DFT results

Compound, Symmetry, System, Method, Result
Fe2 Ge1 Si1, P4/mmm, -, r²SCAN, shear modulus 85 GPa; Young's modulus 228 GPa
Bi4 H1 Pb8 Te16 Tl4, I4mm, no spin, r²SCAN, computed band gap 0.00 eV
W2Ge3Si, P4mm, -, r²SCAN, formation energy 0.03 eV/atom
As1 B4 P3, Pmn21, -, HSE06, computed least direct gap 1.84 eV; computed band gap with spin-orbit coupling 1.66 eV
Ag3SbO4, P4122, (110) surface, r²SCAN, ionization potential 5.71 eV
B36 Mg1 N36, P-3m1, -, r²SCAN+rVV10, magnetic moment 0.00 μB/atom
As1 Ni3 Si4 Zn1, C2/c, -, r²SCAN, formation energy -0.30 eV/atom
PdCu5AlAs2 (palladium copper aluminum arsenide), R3m, -, r²SCAN, bulk modulus 48 GPa